{"formula": "(1 0 0)-oriented ZrIrSi surface", "sg": "#62", "xc": "r2SCAN meta-GGA", "γ_surf [J/m^2]": 2.40}